First-principles data

Calculations on silicon phosphide [#194] with diffusion Monte Carlo on cohesion (with LDA's fixed nodes) yield a DMC cohesive energy of 4.18 eV atom⁻¹. Calculations on P4O7Se [#2] with diffusion Monte Carlo on cohesion (with LDA's fixed nodes) yield a DMC cohesive energy of 4.59 eV atom⁻¹. Calculations on BaSrSiO4 [P21/m] with diffusion Monte Carlo on cohesion (with LDA's fixed nodes) yield a DMC cohesive energy of 5.99 eV atom⁻¹. With diffusion Monte Carlo on cohesion (with LDA's fixed nodes), we obtain for rhombohedral aluminium carbide a DMC cohesive energy of 5.51 eV atom⁻¹. With diffusion Monte Carlo on cohesion (with LDA's fixed nodes), we obtain for Ca8As5Br [I-4] a DMC cohesive energy of 3.62 eV atom⁻¹. Calculations on strontium hexafluorozirconate [#67] with diffusion Monte Carlo on cohesion (with LDA's fixed nodes) yield a DMC cohesive energy of 5.792 eV atom⁻¹. With diffusion Monte Carlo on cohesion (with LDA's fixed nodes), we obtain for KH2PO3S [#8] a DMC cohesive energy of 4.14 eV atom⁻¹. Calculations on Al4SiC4 [#62] with diffusion Monte Carlo on cohesion (with LDA's fixed nodes) yield a DMC cohesive energy of 5.67 eV atom⁻¹. With diffusion Monte Carlo on cohesion (with LDA's fixed nodes), we obtain for BeAl2SiN4 [Pmn21] a DMC cohesive energy of 5.82 eV atom⁻¹. Calculations on Sr2Ca(PO4)2 [#166] with diffusion Monte Carlo on cohesion (with LDA's fixed nodes) yield a DMC cohesive energy of 5.79 eV atom⁻¹. With diffusion Monte Carlo on cohesion (with LDA's fixed nodes), we obtain for zinc-blende AlAs [F-43m] a DMC cohesive energy of 3.85 eV atom⁻¹. In experiments on it, the cohesive energy is 3.78 eV per atom. Calculations on K4ZrTe4 [P42/nmc] with diffusion Monte Carlo on cohesion (with LDA's fixed nodes) yield a DMC cohesive energy of 3.35 eV atom⁻¹. With diffusion Monte Carlo on cohesion (with LDA's fixed nodes), we obtain for β-silylpotassium [#62] a DMC cohesive energy of 2.73 eV atom⁻¹. Calculations on rock-salt SrTe [Fm-3m] with diffusion Monte Carlo on cohesion (with LDA's fixed nodes) yield a DMC cohesive energy of 4.10 eV atom⁻¹. In experiments on it, the cohesive energy is 165 kcal/mol. Calculations on Na2Te4O9 [P-1] with diffusion Monte Carlo on cohesion (with LDA's fixed nodes) yield a DMC cohesive energy of 3.63 eV atom⁻¹. With diffusion Monte Carlo on cohesion (with LDA's fixed nodes), we obtain for Se [R-3] a DMC cohesive energy of 2.46 eV atom⁻¹. In the lab, Se (P3121) shows a cohesive energy of 227.2 kJ/mol (sublimation enthalpy at 298 K).